The initial uptake of B2H6 with no inhibitor on pristine p(2×2) Si(100) with tilted dimers versus an amorphous HfO2 surface with a coverage of 6.7 OH per nm² (precursor gas at 10 Pa) was studied in transition-state theory on r2SCAN+rVV10 (no better than guessing on published processes) (remark: this method missed its lab check on sticking probabilities; first steps on ideal surfaces, not a film's selectivity; one patch of a glass that a learned potential made; this approach missed its lab check on selectivity; uptake on HfO2 may be too low; uptake on bare Si may be too low), where its log₁₀ of the uptake rate on bare Si relative to that on HfO2 (T = 400 °C) equals 3.6.